Calculated properties

r2SCAN+rVV10 gives Pt₂Si(112) (I4/mmm) on Nb(110) (Im3̄m) a work of separation of 4.23 J/m², a shortest distance across of 2.68 Å and a contact potential of 0.61 eV.

r2SCAN+rVV10 with HSE06 band edges gives the ZnIn₂Se₄(100) (I4̄)/K₂MgH₄(001) (I4/mmm) heterojunction a valence offset (film less substrate) of -1.68 eV and a conduction offset (film less substrate) of -4.47 eV.

r2SCAN+rVV10 gives P63/mmc Tb(10-11) on Pnma Ca3SiO(001) (remark: this method failed a lab check: work of separation) a work of separation of 1.20 J/m².

r2SCAN+rVV10 gives I-42d CuInS2(110) on I-42d ZnSiAs2(110) a work of separation of 1.55 J/m², a shortest distance across of 2.21 Å and an interface dipole of -0.07 eV.

r2SCAN+rVV10 with HSE06 band edges gives SnS on In2Se3-oct (remark: unreliable, as it has next to no gap; this method failed a lab check: barrier for holes) a hole barrier from the lower sheet into the upper of -1.072 eV.

HSE06 with r2SCAN's spin-orbit shift gives 1L-GaS/1L-ZrSe₂ a calculated lower sheet's gap of 1.075 eV and a calculated upper sheet's gap of 3.297 eV.

r²SCAN gives a crystalline W₃YN₄ gate on amorphous ZrO₂, with 7 interfacial O atoms per nm² (remark: a learned potential made the glass) a work function of the parted electrode of 4.314 eV.

HSE06+SOC gives In₀.₃₇₅Al₀.₄₃₇₅Ga₀.₁₈₇₅P/GaAs₁₋ₓPₓ (x = 0.125), pseudomorphic on GaP(001) an electron barrier from the first layer into the second of 0.332 eV, a hole barrier from the first layer into the second of -0.727 eV, a calculated first layer's gap of 1.958 eV and a calculated second layer's gap of 1.563 eV.

r2SCAN+rVV10 gives Re(0001) in contact with rutile-structured SnO₂(110) a spacing of 1.80 Å.

r2SCAN+rVV10 gives ZnSnAs₂(110) (I4̄2d) on CuI(110) (F4̄3m) a work of separation of 0.92 J/m², a shortest distance across of 2.31 Å and an interface dipole of 0.13 eV.

r2SCAN+rVV10 gives CuAu₃(110) (Pm3̄m) on BaTiO₃(112̄0) (R3m) a shortest distance across of 1.87 Å and an interface dipole of 0.75 eV.

r2SCAN with HSE06 band edges gives Sc5Sn3 on InGaP2(110) (remark: this method failed its lab check) an electron barrier of 0.66 eV and a hole barrier of 1.08 eV.

r2SCAN with HSE06 band edges gives the HfC/Ge(001) interface (remark: this method failed its lab check) an electron barrier of 0.54 eV and a hole barrier of 0.11 eV.

r2SCAN+rVV10 with HSE06 band edges predicts that the CuInSe₂(110) (I4̄2d)/InGaP₂(112) (P4̄m2) [zincblende (110)] heterojunction, lattice match 2 (remark: not checked against measurements) has a valence offset (film less substrate) of 0.13 eV and a conduction offset (film less substrate) of -0.91 eV.

r2SCAN+rVV10 with HSE06 band edges gives the Ag₂SiS₃(101̄) (P2₁/c)/Si(111) (Fd3̄m) heterojunction a valence offset (film less substrate) of -1.40 eV and a conduction offset (film less substrate) of -0.01 eV.

HSE06+SOC predicts that In0.4375Al0.5625P/Hg0.0625Zn0.9375S0.6875Te0.3125 on GaAs(110) has a hole barrier from the first layer into the second of -0.185 eV, a calculated first layer's gap of 2.196 eV and a calculated second layer's gap of 1.876 eV.